First-principles data

WC gives an In dopant on a Mg site (InMg) in GeLa2MgO6 in R-3 (1 in every 4 substituted) (remark: doubtful: it includes the strain energy of another functional's geometry) a substitution energy E_sub of 5.74 eV. r²SCAN predicts that a Zn dopant on an In site (ZnIn) in Ba3In2Pd7 in C2/m (1 in every 6 substituted) has a substitution energy E_sub of 0.03 eV. PET-OMat-S (machine-learned potential) predicts that Tl substituting for In in SrPt4In in F-43m (1 in 4) has a substitution energy E_sub of 0.35 eV. r²SCAN predicts that a Mg dopant on a Mn site (MgMn) (next to 4 Ge and 4 Mn) in inverse Heusler CoGeMn2 in F-43m (1 in every 16 substituted) (remark: doubtful: the run may have ended in a false, metastable or unconverged electronic or spin state) has a substitution energy E_sub of 0.09 eV.